| compound | symmetry | functional | remark | excess enthalpy over a mechanical mixture of P2/m MgVI₄ and P2/m MgVBr₄ [meV atom⁻¹] |
|---|---|---|---|---|
| monoclinic Br₅I₃Mg₂V₂ | Cm | SCAN0 | not the ground state; doubtful: it includes the strain energy of another functional's geometry | 8.818 |